Task: estimate the rev-vdW-DF2//r2SCAN+rVV10 result for the reaction TiCl4 → TiCl2* + Cl* + Cl* (in which further bonds part too) on pristine Mo(110) (1.12 nm² of surface per supercell) (remark: not checked against measurements; other bonds change too).
Answer: reaction energy with the products still adsorbed, referenced to the separated reactants -3.77 eV

Q: What does rev-vdW-DF2 give for the reaction Ru(OH)* → Ru* + OH* on Ru(10-11) (remark: this method puts whole depositions too far uphill)?
A: The ΔE of reaction with adsorbates at infinite separation is 0.17 eV.